Calculated properties

DFT (LDA) run on Pb₄ZrGe₅ (I4̄) (remark: doubtful: the gap is so narrow that the bands may be inverted) finished: hole mass (harmonic mean over directions) = 0.716 m_e
DFT (LDA) run on Ta2O5 (Pbam), +2.4% biaxial strain in the (010) plane (remark: doubtful) finished: hole mass (harmonic mean over directions) = 5.438 m_e
DFT (PBE) run on Zn₆MgSe₇ (R3m) finished: hole mass (harmonic mean over directions) = 0.268 m_e
DFT (r2SCAN) run on K3InCl6 (Fm-3m), at 3 GPa (remark: doubtful) finished: hole mass (harmonic mean over directions) = 1.814 m_e
DFT (PBEsol) run on NbTaO₅ (Pm), -1% uniaxial deformation along [100] (remark: doubtful) finished: hole mass (harmonic mean over directions) = 2.177 m_e
DFT (PBEsol) run on NbTa₃Li₂Ag₂O₁₂ (R3) (remark: doubtful) finished: hole mass (harmonic mean over directions) = 2.066 m_e
LAK run on TiO₂-II, +1.6% strain along the [001] axis, no transverse cell relaxation finished: hole mass (harmonic mean over directions) = 1.494 m_e, energy relative to the unstrained cell = 2.495 meV/atom, uniaxial stress, positive in tension = 6.160 GPa [lab value: unstrained TiO2 (anatase, I41/amd): hole mass 0.8 m_e (298 K)]
DFT (r2SCAN) run on PbMg4SeTe4 (R3m) (remark: doubtful) finished: hole mass (harmonic mean over directions) = 1.216 m_e
DFT (PBEsol) run on ZnMg₃Ge₂Si₂N₈ (P1) finished: hole mass (harmonic mean over directions) = 1.509 m_e
DFT (PBE) run on Al₃GaZn₆O₁₂ (Cm), +2% uniaxial deformation along [001] finished: hole mass (harmonic mean over directions) = 1.177 m_e, energy relative to the unstrained cell = 1.611 meV/atom, uniaxial stress, positive in tension = 2.363 GPa
DFT (PBEsol) run on ordered Cd₀.₈Zn₀.₂Se (I4̄m2), +0.8% uniaxial deformation along [001] finished: hole mass (harmonic mean over directions) = 0.144 m_e, energy relative to the unstrained cell = 0.127 meV/atom, uniaxial stress, positive in tension = 0.235 GPa
GLLB-SC run on ZnTe (P6₃mc) finished: hole mass (harmonic mean over directions) = 0.217 m_e [lab value: ZnTe (zincblende, F-43m): hole mass 0.65 m_e (300 K)]
DFT (r2SCAN) run on Ti₂SrBaO₆ (Amm2), 8 GPa (remark: doubtful) finished: hole mass (harmonic mean over directions) = 1.149 m_e
DFT (PBE) run on Li2TaNbO6 (C2), +2% uniaxial strain along [010], other dimensions held finished: hole mass (harmonic mean over directions) = 1.530 m_e
r2SCAN+D3(BJ) run on CuAg₂Br₃ (P3̄m1) (remark: doubtful) finished: hole mass (harmonic mean over directions) = 0.875 m_e
BLYP run on ordered Sn₁.₅Ge₁.₅N₄ (Pm) (remark: doubtful) finished: hole mass (harmonic mean over directions) = 2.408 m_e
DFT (r2SCAN) run on SnSi₂Ge₃ (Cm), atomic ordering with Cm symmetry finished: hole mass (harmonic mean over directions) = 0.108 m_e, energy relative to the Cc order = 19.48 meV/atom
PW91 run on GaSe, ultrathin sheet (remark: doubtful) finished: hole mass (harmonic mean over directions) = 3.132 m_e
DFT (r2SCAN) run on HfAl₂PbO₆ (R32) finished: hole mass (harmonic mean over directions) = 1.377 m_e
PW91 run on AlGaO₃ (R3c), +1% (0001) biaxial strain, out-of-plane dimension fixed finished: hole mass (harmonic mean over directions) = 1.553 m_e
DFT (PBE) run on Hf₂SrBaO₆ (P4/mmm), +4.5% [001]/[110] shear strain (remark: doubtful) finished: hole mass (harmonic mean over directions) = 1.370 m_e
DFT (r2SCAN) run on Rb₂KCs₃Cl₃Br₃ (Cmm2), +3.6% (010) biaxial strain, out-of-plane dimension fixed (remark: doubtful) finished: hole mass (harmonic mean over directions) = 1.828 m_e
DFT (PBE) run on Ti₂BiLiO₆ (Pmm2), +1.2% uniaxial deformation along [100] (remark: doubtful) finished: hole mass (harmonic mean over directions) = 1.723 m_e
DFT (r2SCAN) run on SnZrPb₂O₆ (Fm3̄m) (remark: doubtful) finished: hole mass (harmonic mean over directions) = 0.823 m_e